RPBE//r²SCAN+rVV10 predicts that the etch step (*O)2SiF2 + HF(g) + NH3(g) → (*O)SiF3 + *OH + NH3(g) (HF breaking the Si-O back bond, with NH3 as the proton's relay; once the site has reacted with 1 HF) on α-quartz SiO2(10-10) at 7.6 vicinal silanol groups/nm² (computational cell spanning 1.31 nm² in the surface plane) (remark: not checked against measurements; a proton is already shared or passed in the adsorbed state) has a total binding energy of the two coadsorbed reactants relative to the free molecules and surface (negative if bound) of -0.95 eV.